BaLaPd2Sb2 (P-3m1), (11-20) surface, 4.6 Å film
functional: r2SCAN+SOC
work function: 4.13 eV

ZrHf<sub>3</sub>Mg<sub>3</sub> (#176), (0001)-oriented surface, thickness t = 4.9 Å
functional: DFT (r2SCAN)
work function: 3.85 eV

Rh5Pd (P4/mmm), (110) surface, 7.6 Å film
functional: DFT-PBEsol
work function: 5.24 eV

CaCo2Si2, (100) film, about 10 Å thick, with Pd for the outermost Co
functional: DFT-PBEsol
work function: 4.10 eV

IrLaCa<sub>2</sub> (#62), (010)-oriented surface, thickness t = 9.6 Å
functional: DFT (r2SCAN)
work function: 2.62 eV

Cu<sub>2</sub>AuLa, slab cut parallel to the (11-20) plane, ~9 Å thick, indexed on the ordered crystal's axes
functional: hybrid DFT (HSE06)
remark: doubtful: this k-mesh is coarse for a metal
work function: 3.67 eV

ZnNi<sub>2</sub>Mo, slab cut parallel to the (110) plane, around 7 angstroms thick, outermost molybdenum swapped out for titanium
functional: DFT (LDA)
work function: 4.15 eV

CuAu (#141), (110)-oriented surface, thickness t = 12.0 Å
functional: DFT-PBEsol
work function: 4.81 eV

Al<sub>3</sub>IrFe<sub>2</sub> (#123), (110)-oriented surface, thickness t = 8.2 Å
functional: HSE03
remark: doubtful
work function: 4.64 eV

W (Pm-3n), (311) surface, 5.1 Å film
functional: r2SCAN+SOC
work function: 4.28 eV
expt.: W (bcc, Im-3m): work function 4.5 eV (single crystal, (311) face, probe-hole field emission microscopy)

Zn<sub>2</sub>BaSi<sub>2</sub> (#139), (100)-oriented surface, thickness t = 6.7 Å
functional: BEEF-vdW
work function: 3.78 eV

PtPdIn (C2/m), (010) surface, 4.1 Å film
functional: DFT-PBEsol
work function: 4.70 eV

Sn<sub>4</sub>AuPd<sub>6</sub>Cu (#164), (10-10)-oriented surface, thickness t = 3.9 Å
functional: rev-vdW-DF2
work function: 4.49 eV

NiPt<sub>2</sub>Cs<sub>2</sub>Se<sub>4</sub> (#69), (110)-oriented surface, thickness t = 11.3 Å
functional: hybrid DFT (HSE06)
work function: 4.05 eV

Fe2PtPdNi2 (P4/mmm), (101) surface, 7.7 Å film
functional: hybrid DFT (HSE06)
work function: 4.41 eV

IrB2 (Pmmn), (100) surface, 4.7 Å film
functional: DFT (r2SCAN)
work function: 5.77 eV

CuAuBa<sub>2</sub>, slab cut parallel to the (11-20) plane, around 9 angstroms thick, outermost gold swapped out for lithium
functional: hybrid DFT (HSE06)
work function: 2.53 eV

NiW<sub>2</sub>B<sub>2</sub> (#71), (010)-oriented surface, thickness t = 9.1 Å
functional: DFT (r2SCAN)
work function: 5.14 eV

Sr2Rh3Sb4 (Fmmm), (001) surface, 13.3 Å film
functional: DFT-PBEsol
work function: 3.66 eV

V3Mo3Sb2 (R32), (10-10) surface, 4.1 Å film
functional: DFT-PBEsol
work function: 4.10 eV

AlLa<sub>2</sub>Si (#38), (010)-oriented surface, thickness t = 9.0 Å
functional: PBEsol+SOC
work function: 3.05 eV

Ta<sub>3</sub>AsP<sub>2</sub> (#187), (11-20)-oriented surface, thickness t = 5.0 Å
functional: DFT-PBEsol
work function: 4.50 eV

TaHf<sub>2</sub>SSe<sub>5</sub> (#8), two-dimensional (2D) nanosheet, 1 ML
functional: r2SCAN+D3(BJ)
remark: doubtful
work function: 5.00 eV

Mo<sub>3</sub>BaTe<sub>3</sub>, slab cut parallel to the (0001) plane, around 11 angstroms thick, outermost barium swapped out for calcium
functional: DFT (r2SCAN)
work function: 3.53 eV